Computed values

Calculations on Y₂BaO₂ [#139] with r²SCAN+rVV10 yield a V/N of 28.8 A^3/atom.

Calculations on the (0 1 0) ZnMg₂O₃ surface [#40] (film thickness 4.0 Å) with HSE yield a computed Eg of 3.59 eV.

With GGA-PBEsol, we obtain for neutral antisite selenium on the tellurium sublattice (Se_Te) (site 1 of 3) in a sheet of Ga₅InTe₃Se₃ (pure-element reservoirs, 36-atom supercell) an energy of formation of -0.51 eV.

Calculations on phosphorus incorporated on the arsenic sublattice (P_As) (next to 1 Ga and 3 In) in GaIn₅N₄As₂ [#1] (substitution level 1/4) with SG4 (remark: doubtful: it includes the strain energy of another functional's geometry) yield an energy of substitution of -0.32 eV.

With r²SCAN, we obtain for In substituting for Cd (site 1 of 3) in Cd3ZnSe2Te2 [Pmm2] (1 in 12) an energy of substitution of 0.99 eV.

Calculations on the (1 0 0) Cu₂Ni₅Ti surface [#139] (film thickness 3.6 Å) with GGA-PBEsol yield a mean density of states in a window of roughly ±0.2 eV centred on EF of 1.122 states/eV per atom.

With GGA-PBEsol, we obtain for GaZn₅Ca₆ [#65] an incompressibility of 38 GPa.

With HSE, we obtain for germanium incorporated on the gallium sublattice (Ge_Ga) (8-fold site) in Ga₃Co₄Mg [#166] (substitution level 1/12) a mean density of states in a window of roughly ±0.4 eV centred on EF of 0.168 states/eV per atom.

Calculations on GaNi₄V [#2] with GGA-PBEsol (remark: doubtful: it relaxed to a cell whose proportions differ from the given one's by over 8%) yield an incompressibility of 214 GPa.

Calculations on PdNi₃Pt₄Ge₄ [#121] with r²SCAN yield a V/N of 14.1 A^3/atom.

Calculations on Au₄Mn₃ [#139] with GAM (remark: not the ground state) yield a net spin moment of 1.74 μB per atom.

With PBEsol+DMFT, we obtain for Ru₂MnSc₃ [#123] a largest persistent d-electron local moment in the paramagnet of 3.203 Bohr magnetons and a maximum equal-time d-shell moment of 3.403 Bohr magnetons.

Calculations on ordered W₀.₁Mo₀.₉ [#123] with SG4 (remark: doubtful: it includes the strain energy of another functional's geometry) yield a formation energy of 0.00 eV/atom.

Calculations on GaFeMn [#107] with GGA-PBEsol yield an a-axis length of 2.596 Å, a unit-cell edge length c of 10.04 Å, a D_calc of 8.857 g/cc, an avg. NN distance rNN of 2.406 Å and a smallest interatomic separation of 2.337 Å.

Calculations on Co₂BaSi₂ [#139] with GGA-PBEsol yield an incompressibility of 78 GPa.

With HSE, we obtain for neutral interstitial sulfur (Sᵢ) in Cd₆S₅Se [#146] (24-site supercell) a computed largest Eg near the Fermi energy of 1.873 eV and a computed energy of the lowest unoccupied state relative to the highest occupied state of 1.873 eV.